Computed values

Crystal & Space group & Case & Method & Remark & Result \\
\hline
an adlayer of NH2 on Al-terminated γ-TiAl(110) & - & 1.37 nm² cell & rev-vdW-DF2 & the surface itself rearranges & work function at a coverage of 5.8 per nm² 2.68 eV; Δq_Bader per adsorbate (mean, negative for electron gain) at 5.8 nm⁻² -0.92 e; work function at a coverage of 8.8 per nm² 2.30 eV; Δq_Bader per adsorbate (mean, negative for electron gain) at 8.8 nm⁻² -0.92 e \\
adlayer of acac on the Al/Co-terminated CoAl(110) surface & - & 0.91 nm² cell, acac: acetylacetonate & rev-vdW-DF2 & - & work function at a coverage of 1.1 per nm² 4.14 eV; Δq_Bader per adsorbate (mean, negative for electron gain) at 1.1 nm⁻² -1.84 e \\
molybdenum & Im-3m & substrate-free layer, 0.63 nm thick, parallel to the (100) plane, 4 atomic layers, with 10.1 N atoms/nm² adsorbed in an ordered layer on the top face & RPBE on rescaled r²SCAN geometries & this method missed its lab check on elements' work functions & (Φ_top + Φ_bottom)/2 3.64 eV \\
Si-terminated RhSi(011) surface (MnP type, axes b < a < c) with adsorbed O atoms & - & 1.58 nm² cell & rev-vdW-DF2 & the surface itself rearranges; lies above a mixture of thinner and denser layers in rev-vdW-DF2; may be far too high, as forms that rebuild the surface were set aside & work function at a coverage of 13.3 per nm² 6.62 eV; Δq_Bader per adsorbate (mean, negative for electron gain) at 13.3 nm⁻² -1.42 e \\
an adlayer of SiH3 on Ni(111) & - & 0.85 nm² cell & rev-vdW-DF2 & - & work function at a coverage of 4.7 per nm² 4.31 eV; Δq_Bader per adsorbate (mean, negative for electron gain) at 4.7 nm⁻² 0.17 e \\
an adlayer of NH on Ru/Si-terminated CsCl-type RuSi(110) & - & 0.97 nm² cell & rev-vdW-DF2 & lies above a mixture of thinner and denser layers in rev-vdW-DF2 & work function at a coverage of 6.2 per nm² 3.31 eV; Δq_Bader per adsorbate (mean, negative for electron gain) at 6.2 nm⁻² -1.19 e; work function at a coverage of 8.2 per nm² 2.58 eV; Δq_Bader per adsorbate (mean, negative for electron gain) at 8.2 nm⁻² -1.23 e \\
one nickel atom on a free-standing graphene sheet with a single carbon vacancy & - & where it lands, in a periodic sheet of 71 atoms & r²SCAN+rVV10 & - & φ on the metal-atom side 4.00 eV \\
TiN & Fm-3m & free-standing 1.19 nm diameter [100] nanowire, 50 atoms per repeat, as Ti25N25 & RPBE on rescaled r²SCAN geometries & this method missed its lab check on elements' work functions & work function 2.74 eV \\
C2H5/Al3Ti(110) adlayer system with Al termination & - & 1.4 nm² cell & rev-vdW-DF2 & the surface itself rearranges; may be far too high, as forms that rebuild the surface were set aside & work function at a coverage of 8.6 per nm² 4.08 eV \\
bare NiAl(110) following hydrogen adsorption, 1.1 × 10¹⁴ cm⁻² H added & - & 0.92 nm² cell & rev-vdW-DF2//r²SCAN+rVV10 & r2SCAN+rVV10 missed its lab check on level shifts & work function 4.84 eV; work function shift with respect to the unmodified surface -0.05 eV \\
initially bare Cu(100), after adsorbing 15.8 Cl per nm² & - & 1.01 nm² cell & r²SCAN+rVV10 & a rebuilt layer, which a real surface needn't reach; this method missed its lab check on level shifts & work function 5.69 eV; work function shift with respect to the unmodified surface 1.10 eV \\
RuAl & Pm-3m & free-standing 0.44 nm diameter [111] nanowire, 6 atoms per repeat, as Al3Ru3 & RPBE on rescaled r²SCAN geometries & this method missed its lab check on elements' work functions & work function 4.43 eV \\
adlayer of atomic Si on Si/Ti-terminated C54-TiSi2(131) (axes a < b < c) & - & 1.11 nm² cell & rev-vdW-DF2 & - & work function at a coverage of 10.9 per nm² 4.85 eV; Δq_Bader per adsorbate (mean, negative for electron gain) at 10.9 nm⁻² -0.12 e; work function at a coverage of 13.6 per nm² 4.72 eV; Δq_Bader per adsorbate (mean, negative for electron gain) at 13.6 nm⁻² -0.10 e; work function at a coverage of 16.3 per nm² 4.49 eV; Δq_Bader per adsorbate (mean, negative for electron gain) at 16.3 nm⁻² -0.10 e \\
one Rh atom on free-standing graphene with a divacancy & - & where it lands, in a periodic sheet of 70 atoms & r²SCAN+rVV10 & - & φ on the metal-atom side 4.24 eV \\
RhAl & Pm-3m & free-standing 3.13 nm thick (100) film, 21 atomic layers, both faces Al-terminated & r²SCAN & this method missed its lab check on elements' work functions; magnetic here, unlike the bulk, perhaps spuriously & work function 4.04 eV \\
clean Rh(100) & - & 1.15 nm² cell & RPBE//r²SCAN+rVV10 & - & work function 4.92 eV \\
atomic Br adlayer on Al/Sc-terminated Al3Sc(111) & - & 1.16 nm² cell & rev-vdW-DF2 & lies above a mixture of thinner and denser layers in rev-vdW-DF2 & work function at a coverage of 8.6 per nm² 4.90 eV; Δq_Bader per adsorbate (mean, negative for electron gain) at 8.6 nm⁻² -0.70 e \\
epitaxial Ru strained to the in-plane lattice of Ta(100) & - & 2 monolayers & r²SCAN+rVV10 & - & work function 4.81 eV; shortest bond from the contact layer to a substrate Ta atom 2.79 angstrom; Bader atomic charge averaged over the first layer -0.48 e; abs(ms) per atom in the topmost layer, Hirshfeld partitioning 0.00 μ_B; d-band centre of the outermost atomic layer, referenced to the Fermi energy -1.43 eV \\
CN/Al3Ta(110) adlayer system with Al termination & - & 1.4 nm² cell & rev-vdW-DF2 & - & work function at a coverage of 0.7 per nm² 4.11 eV; Δq_Bader per adsorbate (mean, negative for electron gain) at 0.7 nm⁻² -1.87 e \\
cobalt disilicide & Fm-3m & substrate-free layer, 0.61 nm thick, parallel to the (111) plane, 6 atomic layers, both faces Si-terminated and cut 0.77 Å above the next Co layer, with 8.2 H atoms/nm² adsorbed in an ordered layer on the top face & PBEsol on rescaled r²SCAN geometries & this method missed its lab check on elements' work functions & (Φ_top + Φ_bottom)/2 4.69 eV \\
one nickel atom on an unsupported 1T-TiS2 monolayer with two sulfur vacancies, one on each side, at the closest possible distance & - & where it lands, in a periodic sheet of 46 atoms & r²SCAN+rVV10 & - & φ on the metal-atom side 5.39 eV \\
clean Ag(111) & - & 0.86 nm² cell & r²SCAN+rVV10 & - & work function 4.50 eV \\
an adlayer of NH3 on Ni-terminated δ-Ni2Si(100) (axes b < a < c) & - & 1.05 nm² cell & rev-vdW-DF2 & - & work function at a coverage of 6.7 per nm² 2.32 eV; Δq_Bader per adsorbate (mean, negative for electron gain) at 6.7 nm⁻² -0.02 e \\
W & Im-3m & free-standing 1.79 nm thick (110) film, 8 atomic layers & RPBE on rescaled r²SCAN geometries & this method missed its lab check on elements' work functions & work function 4.66 eV \\
copper dialuminide & I4/mcm & substrate-free layer, 1.84 nm thick, parallel to the (110) plane, 17 atomic layers, both faces Al-terminated and cut 1.35 Å above the next Al layer & PBEsol on rescaled r²SCAN geometries & this method missed its lab check on elements' work functions & work function 4.44 eV \\
bare RuO2(110) & - & 1.18 nm² cell & RPBE//r²SCAN+rVV10 & its electronic state is in doubt & work function 5.35 eV \\
an adlayer of NH on Mo/Si-terminated tetragonal MoSi2(110) & - & 1.25 nm² cell & rev-vdW-DF2 & the surface itself rearranges; at best metastable in rev-vdW-DF2; may be far too high, as forms that rebuild the surface were set aside & work function at a coverage of 13.6 per nm² 3.84 eV; Δq_Bader per adsorbate (mean, negative for electron gain) at 13.6 nm⁻² -1.41 e; work function at a coverage of 15.2 per nm² 3.87 eV; Δq_Bader per adsorbate (mean, negative for electron gain) at 15.2 nm⁻² -1.37 e \\
epitaxial Ru strained to the in-plane lattice of Ir(111) & - & 1 monolayer & r²SCAN+rVV10 & - & work function 5.26 eV; shortest bond from the contact layer to a substrate Ir atom 2.62 angstrom; Bader atomic charge averaged over the first layer 0.06 e; abs(ms) per atom in the topmost layer, Hirshfeld partitioning 0.00 μ_B; d-band centre of the outermost atomic layer, referenced to the Fermi energy -1.56 eV \\
aluminium & Fm-3m & isolated [110] wire in vacuum, 2.66 nm in diameter,, 99 atoms per repeat & RPBE on rescaled r²SCAN geometries & this method missed its lab check on elements' work functions & work function 4.05 eV \\
an adlayer of NH3 on Si-terminated NiSi2(111) & - & 1.15 nm² cell & rev-vdW-DF2 & - & work function at a coverage of 5.2 per nm² 2.23 eV; Δq_Bader per adsorbate (mean, negative for electron gain) at 5.2 nm⁻² -0.15 e \\
TaAs & I41md & free-standing 0.43 nm diameter [110] nanowire, 4 atoms per repeat, as Ta2As2 & PBEsol on rescaled r²SCAN geometries & this method missed its lab check on elements' work functions & work function 4.66 eV \\
pseudomorphic Zr/TiN(100) with a clean substrate surface & - & 1 monolayer & r²SCAN+rVV10 & - & work function 4.06 eV; shortest bond from the contact layer to a substrate N atom 2.18 angstrom; Bader atomic charge averaged over the first layer 0.34 e; abs(ms) per atom in the topmost layer, Hirshfeld partitioning 0.62 μ_B; d-band centre of the outermost atomic layer, referenced to the Fermi energy 1.49 eV \\